r2SCAN gives an O atom (bonded to 4 In at 2.10 to 2.35 Å) in amorphous InGaZnO_x (In/Ga/Zn molar ratio 3/1/1) (defect-free, quenched sample 2) (remark: such values missed their lab check; a learned potential made the glass) a ¹⁷O NMR quadrupolar coupling parameter C_Q of 3.19 MHz and a quadrupolar asymmetry parameter ηQ of 0.73.
HSE06 on r²SCAN geometries gives an O atom (bonded to 2 Ga and 1 Zn; 3.51 Å from the defect) at interstitial H (charge -1; as H on metal; nearest metals In at 1.9 Å, In at 2.0 Å, Zn at 2.2 Å, Ga at 3.2 Å and Zn at 3.3 Å) in low-density a-InGaZnO4 (ρ = 5.53 g/cm³) (remark: such values missed their lab check; a learned potential made the glass; usually not the lowest form at this charge) a ¹⁷O NMR quadrupolar coupling parameter C_Q of 5.59 MHz.